Calculated properties

Sc5Hf (space group Amm2) | r2SCAN | Vzz at the Hf nucleus: -10.9 ×10²¹ V/m² | hafnium electric field gradient (EFG) asymmetry parameter: 0.48 | modulus of the hafnium nuclear quadrupole coupling e²Qq/h: 885 MHz | position of the highest-frequency peak in the hafnium NQR spectrum: 185 MHz
Sc2MgAu4Sn (space group R-3m) | r2SCAN | Vzz at the Sc nucleus: 0.56 ×10²¹ V/m² | scandium electric field gradient (EFG) asymmetry parameter: 0.00 | modulus of the scandium nuclear quadrupole coupling e²Qq/h: 2.99 MHz | position of the highest-frequency peak in the scandium NQR spectrum: 0.640 MHz | Vzz at the Mg nucleus: -0.43 ×10²¹ V/m² | magnesium electric field gradient (EFG) asymmetry parameter: 0.00
Mg2AgN (space group Cmcm) | r2SCAN | Vzz at the Ag nucleus: -2.42 ×10²¹ V/m² | silver electric field gradient (EFG) asymmetry parameter: 0.73 | Vzz at the N nucleus: -2.59 ×10²¹ V/m² | nitrogen electric field gradient (EFG) asymmetry parameter: 0.46 | modulus of the nitrogen nuclear quadrupole coupling e²Qq/h: 1.28 MHz | position of the highest-frequency peak in the nitrogen NQR spectrum: 1.11 MHz
YCrSb3 (space group Pbcm) | r2SCAN | Vzz at the Y nucleus: 2.35 ×10²¹ V/m² | yttrium electric field gradient (EFG) asymmetry parameter: 0.66 | Vzz at the Cr nucleus: 0.80 ×10²¹ V/m² | chromium electric field gradient (EFG) asymmetry parameter: 0.48 | modulus of the chromium nuclear quadrupole coupling e²Qq/h: 2.91 MHz | position of the highest-frequency peak in the chromium NQR spectrum: 1.51 MHz
Mg3ZnAl12 (space group P4/mmm) | r2SCAN | Vzz at the Zn nucleus: 0.48 ×10²¹ V/m² | zinc electric field gradient (EFG) asymmetry parameter: 0.00 | modulus of the zinc nuclear quadrupole coupling e²Qq/h: 1.40 MHz | position of the highest-frequency peak in the zinc NQR spectrum: 0.421 MHz
TlAg2RhBr6 (space group R-3) | r2SCAN+rVV10 | Vzz at the Br nucleus: 32.5 ×10²¹ V/m² | bromine electric field gradient (EFG) asymmetry parameter: 0.18 | modulus of the bromine nuclear quadrupole coupling e²Qq/h: 243 MHz | position of the highest-frequency peak in the bromine NQR spectrum: 122 MHz
Ca2GaBiP (space group P2_1/m) | r2SCAN+rVV10 | Vzz at the Ga nucleus: -6.86 ×10²¹ V/m² | gallium electric field gradient (EFG) asymmetry parameter: 0.32 | modulus of the gallium nuclear quadrupole coupling e²Qq/h: 28.4 MHz | position of the highest-frequency peak in the gallium NQR spectrum: 14.4 MHz | Vzz at the Bi nucleus: -37.6 ×10²¹ V/m² | bismuth electric field gradient (EFG) asymmetry parameter: 0.11
Sc6MoSb2 (space group P-62m) | r2SCAN | Vzz at the Mo nucleus: 11.2 ×10²¹ V/m² | molybdenum electric field gradient (EFG) asymmetry parameter: 0.00 | modulus of the molybdenum nuclear quadrupole coupling e²Qq/h: 5.96 MHz | position of the highest-frequency peak in the molybdenum NQR spectrum: 1.79 MHz | Vzz at the Sb nucleus: 0.04 ×10²¹ V/m² | antimony electric field gradient (EFG) asymmetry parameter: 0.00
HfFe4Cu (space group F-43m) | r2SCAN | Vzz at the Hf nucleus: 0.00 ×10²¹ V/m² | Vzz at the Fe nucleus: -6.99 ×10²¹ V/m² | iron electric field gradient (EFG) asymmetry parameter: 0.00 | Vzz at the Cu nucleus: 0.00 ×10²¹ V/m²
MgIr2Si2 (space group I4/mmm) | r2SCAN | Vzz at the Mg nucleus: 1.65 ×10²¹ V/m² | magnesium electric field gradient (EFG) asymmetry parameter: 0.00 | modulus of the magnesium nuclear quadrupole coupling e²Qq/h: 7.94 MHz | position of the highest-frequency peak in the magnesium NQR spectrum: 2.38 MHz | Vzz at the Si nucleus: -2.00 ×10²¹ V/m² | silicon electric field gradient (EFG) asymmetry parameter: 0.00
BaAgVS4 (space group P21/m) | r2SCAN+rVV10 | Vzz at the V nucleus: -2.36 ×10²¹ V/m² | vanadium electric field gradient (EFG) asymmetry parameter: 0.99 | modulus of the vanadium nuclear quadrupole coupling e²Qq/h: 2.96 MHz | position of the highest-frequency peak in the vanadium NQR spectrum: 0.568 MHz
WGaAl4 (space group P6_322) | r2SCAN | Vzz at the W nucleus: 8.01 ×10²¹ V/m² | tungsten electric field gradient (EFG) asymmetry parameter: 0.00 | Vzz at the Ga nucleus: 3.25 ×10²¹ V/m² | gallium electric field gradient (EFG) asymmetry parameter: 0.00 | modulus of the gallium nuclear quadrupole coupling e²Qq/h: 13.4 MHz | position of the highest-frequency peak in the gallium NQR spectrum: 6.71 MHz
Sc2FeRu3 (space group R-3m) | r2SCAN | Vzz at the Ru nucleus: 3.37 ×10²¹ V/m² | ruthenium electric field gradient (EFG) asymmetry parameter: 0.50 | modulus of the ruthenium nuclear quadrupole coupling e²Qq/h: 37.4 MHz | position of the highest-frequency peak in the ruthenium NQR spectrum: 10.7 MHz
YHfCu2Sn2 (space group P-3m1) | r2SCAN | Vzz at the Y nucleus: -5.32 ×10²¹ V/m² | yttrium electric field gradient (EFG) asymmetry parameter: 0.00 | Vzz at the Hf nucleus: -6.18 ×10²¹ V/m² | hafnium electric field gradient (EFG) asymmetry parameter: 0.00 | modulus of the hafnium nuclear quadrupole coupling e²Qq/h: 503 MHz | position of the highest-frequency peak in the hafnium NQR spectrum: 108 MHz
Mg2PdIn (space group P4/mmm) | r2SCAN | Vzz at the Mg nucleus: 0.31 ×10²¹ V/m² | magnesium electric field gradient (EFG) asymmetry parameter: 0.00 | modulus of the magnesium nuclear quadrupole coupling e²Qq/h: 1.50 MHz | position of the highest-frequency peak in the magnesium NQR spectrum: 0.449 MHz | Vzz at the Pd nucleus: 3.11 ×10²¹ V/m² | palladium electric field gradient (EFG) asymmetry parameter: 0.00
Sc4AgZn2Ga (space group R-3m) | r2SCAN | Vzz at the Ga nucleus: -0.54 ×10²¹ V/m² | gallium electric field gradient (EFG) asymmetry parameter: 0.00 | modulus of the gallium nuclear quadrupole coupling e²Qq/h: 2.24 MHz | position of the highest-frequency peak in the gallium NQR spectrum: 1.12 MHz
Ca2HfTiAs4 (space group P2/m) | r2SCAN | Vzz at the Hf nucleus: -5.32 ×10²¹ V/m² | hafnium electric field gradient (EFG) asymmetry parameter: 0.11 | modulus of the hafnium nuclear quadrupole coupling e²Qq/h: 434 MHz | position of the highest-frequency peak in the hafnium NQR spectrum: 92.8 MHz | Vzz at the Ti nucleus: -1.25 ×10²¹ V/m² | titanium electric field gradient (EFG) asymmetry parameter: 0.06
C10H14ClNO3 (space group P21) | r2SCAN+rVV10 | Vzz at the N nucleus: 2.16 ×10²¹ V/m² | nitrogen electric field gradient (EFG) asymmetry parameter: 0.23 | modulus of the nitrogen nuclear quadrupole coupling e²Qq/h: 1.07 MHz | position of the highest-frequency peak in the nitrogen NQR spectrum: 0.861 MHz | Vzz at the Cl nucleus: -3.59 ×10²¹ V/m² | chlorine electric field gradient (EFG) asymmetry parameter: 0.79
Mg2IrIn (space group P6_3/mmc) | r2SCAN | Vzz at the Mg nucleus: -0.98 ×10²¹ V/m² | magnesium electric field gradient (EFG) asymmetry parameter: 0.00 | modulus of the magnesium nuclear quadrupole coupling e²Qq/h: 4.72 MHz | position of the highest-frequency peak in the magnesium NQR spectrum: 1.42 MHz | Vzz at the In nucleus: 31.3 ×10²¹ V/m² | indium electric field gradient (EFG) asymmetry parameter: 0.00
Y3AgN (space group Imma) | r2SCAN | Vzz at the Ag nucleus: -4.92 ×10²¹ V/m² | silver electric field gradient (EFG) asymmetry parameter: 0.31 | Vzz at the N nucleus: -0.30 ×10²¹ V/m² | nitrogen electric field gradient (EFG) asymmetry parameter: 0.67 | modulus of the nitrogen nuclear quadrupole coupling e²Qq/h: 0.150 MHz | position of the highest-frequency peak in the nitrogen NQR spectrum: 0.138 MHz
Ba3ErRu2O9 (space group P6_3/mmc) | r2SCAN | Vzz at the Ru nucleus: -9.48 ×10²¹ V/m² | ruthenium electric field gradient (EFG) asymmetry parameter: 0.00 | modulus of the ruthenium nuclear quadrupole coupling e²Qq/h: 105 MHz | position of the highest-frequency peak in the ruthenium NQR spectrum: 31.6 MHz
Zn2FeV3O8 (space group R-3m) | r2SCAN+U | Vzz at the Zn nucleus: 1.21 ×10²¹ V/m² | zinc electric field gradient (EFG) asymmetry parameter: 0.00 | modulus of the zinc nuclear quadrupole coupling e²Qq/h: 3.56 MHz | position of the highest-frequency peak in the zinc NQR spectrum: 1.07 MHz | Vzz at the Fe nucleus: 0.036 ×10²¹ V/m² | iron electric field gradient (EFG) asymmetry parameter: 0.00
TaNb3(PO4)6 (space group R3) | r2SCAN | Vzz at the Ta nucleus: 2.77 ×10²¹ V/m² | tantalum electric field gradient (EFG) asymmetry parameter: 0.00 | modulus of the tantalum nuclear quadrupole coupling e²Qq/h: 212 MHz | position of the highest-frequency peak in the tantalum NQR spectrum: 45.4 MHz
CsMg4BiSb2 (space group P4/mmm) | r2SCAN+rVV10 | Vzz at the Sb nucleus: -1.29 ×10²¹ V/m² | antimony electric field gradient (EFG) asymmetry parameter: 0.00 | modulus of the antimony nuclear quadrupole coupling e²Qq/h: 17.0 MHz | position of the highest-frequency peak in the antimony NQR spectrum: 5.09 MHz